DFT results

According to HSE12, Hf2CSi [P6_3/mmc, hexagonal] has an electronic density of states near the Fermi level (within about 0.2 eV) of 0.236 states/eV per atom, an arithmetic mean of the Voigt and Reuss shear moduli of 120.5 GPa, a Hill-averaged Young's modulus of 294.0 GPa, a stiffness matrix element C11 of 317.7 GPa, a stiffness matrix element C12 of 77.61 GPa and a stiffness matrix element C13 of 114.2 GPa.

At the AM05 level, gadolinium yttrium oxide (Gd3YO) [Pm-3m, cubic] (0.5 GPa) shows an electronic density of states near the Fermi level (within about 0.2 eV) of 1.271 states/eV per atom, a near-EF spin polarization of -29.70 % and a maximum atom-resolved spin moment of 6.951 Bohr magnetons.

According to HSE06 hybrid DFT, CuNi4Zn5 intermetallic [P4/mmm, tetragonal] has an electronic density of states near the Fermi level (within about 0.2 eV) of 0.239 states/eV per atom.

At the optB88-vdW level, ordered Ga0.6In0.4Bi [I-4m2, tetragonal] (under biaxial strain of +2.4% in the (100) plane) shows an electronic density of states near the Fermi level (within about 0.2 eV) of 0.158 states/eV per atom.

At the r2SCAN meta-GGA level, TaZrSi [Fmmm] shows an electronic density of states near the Fermi level (within about 0.2 eV) of 0.512 states/eV per atom, an isotropically averaged Drude plasma energy of 4.017 eV and a ρ0λ averaged over transport directions of 14.75 10⁻¹⁶ Ω m².

According to rVV10, chromium iridium sulfide (CrIrS) [Cmcm, orthorhombic] has an electronic density of states near the Fermi level (within about 0.2 eV) of 0.598 states/eV per atom, an arithmetic mean of the Voigt and Reuss shear moduli of 49.21 GPa, a Hill-averaged Young's modulus of 120.1 GPa and a Voigt-Reuss-Hill Poisson ratio ν_VRH of 0.220.

At the GGA-PBEsol level, WNi4 intermetallic [R-3m, rhombohedral] (using the WPd4 cell parameters) shows an electronic density of states near the Fermi level (within about 0.2 eV) of 1.868 states/eV per atom, a near-EF spin polarization of -60.20 % and a maximum atom-resolved spin moment of 0.739 Bohr magnetons.

At the GGA-PBEsol level, LiCuZn2 [P63/mmc] shows an electronic density of states near the Fermi level (within about 0.2 eV) of 0.394 states/eV per atom.

At the HSEsol level, TaSiP [P4/nmm, tetragonal] shows an electronic density of states near the Fermi level (within about 0.2 eV) of 0.175 states/eV per atom.

According to WC, TiNi2Al intermetallic [Fm-3m, cubic] has an electronic density of states near the Fermi level (within about 0.2 eV) of 0.858 states/eV per atom and an average vF of 2.905 10⁵ m/s.

According to rev-vdW-DF2, La4Ag3Zn intermetallic [P4/mmm, tetragonal] has an electronic density of states near the Fermi level (within about 0.2 eV) of 1.046 states/eV per atom.

According to GGA-PBEsol, tin niobium germanide (SnNbGe2) [Pmc2_1, orthorhombic] has an electronic density of states near the Fermi level (within about 0.2 eV) of 0.274 states/eV per atom, an arithmetic mean of the Voigt and Reuss shear moduli of 49.33 GPa, a Hill-averaged Young's modulus of 128.7 GPa, a Voigt-Reuss-Hill Poisson ratio ν_VRH of 0.304, a vL (polycrystal) of 4.760 km s⁻¹ and a polycrystalline shear wave velocity of 2.525 km s⁻¹.

At the BEEF-vdW level, Hf2WS2Se4 [C2, monoclinic] shows an electronic density of states near the Fermi level (within about 0.2 eV) of 0.656 states/eV per atom.

At the HSE06 hybrid DFT level, niobium ruthenium silicide (NbRuSi) [P-6m2, hexagonal] (+3% equibiaxial strain in (10-10), other strain components zero) shows an electronic density of states near the Fermi level (within about 0.2 eV) of 0.410 states/eV per atom, an average vF of 6.662 10⁵ m/s, a strain energy Es of 40.90 meV atom⁻¹ and an average in-plane stress (tensile positive) of 13.97 GPa.

At the r2SCAN+SOC level, Mo4Rh intermetallic [R-3m, rhombohedral] shows an electronic density of states near the Fermi level (within about 0.2 eV) of 1.006 states/eV per atom.

At the HSEsol level, MnPd8 [I4/mmm] shows an electronic density of states near the Fermi level (within about 0.2 eV) of 0.447 states/eV per atom, a near-EF spin polarization of -56.54 % and a maximum atom-resolved spin moment of 4.388 Bohr magnetons.

According to r2SCAN meta-GGA, Nb2Ti2CN3 [P2/m] (on the lattice of Nb2Mo2CN3) has an electronic density of states near the Fermi level (within about 0.2 eV) of 0.470 states/eV per atom.

According to LDA+SOC, A15 Mo3Al [Pm-3n] has an electronic density of states near the Fermi level (within about 0.2 eV) of 0.447 states/eV per atom.

According to optB88-vdW, PdCd intermetallic [Pm-3m, cubic] (using the PdIn cell parameters) has an electronic density of states near the Fermi level (within about 0.2 eV) of 0.427 states/eV per atom.

At the SG4 level, zirconium zinc germanide (Zr2Zn3Ge) [Pmm2, orthorhombic] shows an electronic density of states near the Fermi level (within about 0.2 eV) of 0.414 states/eV per atom.

According to DFT-LDA, ZrCo2As2 [I4/mmm] has an electronic density of states near the Fermi level (within about 0.2 eV) of 0.508 states/eV per atom, a near-EF spin polarization of -18.21 % and a maximum atom-resolved spin moment of 0.596 Bohr magnetons.

At the LDA+SOC level, W2TaAl intermetallic [P4_2/mmc, tetragonal] (remark: doubtful) shows an electronic density of states near the Fermi level (within about 0.2 eV) of 0.375 states/eV per atom.

According to GGA-PBEsol, Be5Hf intermetallic [P6/mmm, hexagonal] has an electronic density of states near the Fermi level (within about 0.2 eV) of 0.251 states/eV per atom, an isotropically averaged Drude plasma energy of 3.690 eV, an in-plane Drude plasma frequency of 3.691 eV, a Drude plasma energy ħω_p along the c axis of 3.688 eV, a ρ0λ averaged over transport directions of 18.21 10⁻¹⁶ Ω m² and a basal-plane ρλ of 17.41 10⁻¹⁶ Ω m².

According to r2SCAN meta-GGA, NbCuNi6 intermetallic [Cmmm, orthorhombic] (-3% equibiaxial strain in (001), other strain components zero) has an electronic density of states near the Fermi level (within about 0.2 eV) of 0.899 states/eV per atom, a strain energy Es of 34.23 meV atom⁻¹ and an average in-plane stress (tensile positive) of -17.48 GPa.

According to GGA-PBEsol, RuIr [P-6m2] has an electronic density of states near the Fermi level (within about 0.2 eV) of 0.872 states/eV per atom, an average vF of 5.572 10⁵ m/s, an isotropically averaged Drude plasma energy of 8.125 eV, an in-plane Drude plasma frequency of 8.170 eV, a Drude plasma energy ħω_p along the c axis of 8.034 eV and a ρ0λ averaged over transport directions of 5.005 10⁻¹⁶ Ω m².

At the GGA-PBEsol level, AgIn [Cmcm] shows an electronic density of states near the Fermi level (within about 0.2 eV) of 0.317 states/eV per atom, an isotropically averaged Drude plasma energy of 7.669 eV and a ρ0λ averaged over transport directions of 10.50 10⁻¹⁶ Ω m².

According to DFT-LDA, SrAuCuGe2 [I-4m2] (+2.25% biaxial strain in the (001) plane) has an electronic density of states near the Fermi level (within about 0.2 eV) of 0.313 states/eV per atom, a strain energy Es of 7.119 meV atom⁻¹ and an average in-plane stress (tensile positive) of 2.775 GPa.

According to AM05, Si2CGe [P3m1] (+2.4% biaxial strain in the (0001) plane) has an electronic density of states near the Fermi level (within about 0.2 eV) of 0.236 states/eV per atom, an average vF of 4.672 10⁵ m/s, an isotropically averaged Drude plasma energy of 3.215 eV, an in-plane Drude plasma frequency of 3.707 eV, a Drude plasma energy ħω_p along the c axis of 1.878 eV and a ρ0λ averaged over transport directions of 25.23 10⁻¹⁶ Ω m².

At the vdW-DF-cx level, Pd5Pt intermetallic [P4/mmm, tetragonal] shows an electronic density of states near the Fermi level (within about 0.2 eV) of 2.104 states/eV per atom.

According to MS1, VRu3B [Pm-3m] has an electronic density of states near the Fermi level (within about 0.2 eV) of 0.458 states/eV per atom.

According to BEEF-vdW, Mg3ZrIr4 [P4/mmm] (on the lattice of Mg3TaIr4) has an electronic density of states near the Fermi level (within about 0.2 eV) of 0.350 states/eV per atom.

At the r2SCAN meta-GGA level, RhCu8 intermetallic [I4/mmm, tetragonal] shows an electronic density of states near the Fermi level (within about 0.2 eV) of 0.411 states/eV per atom.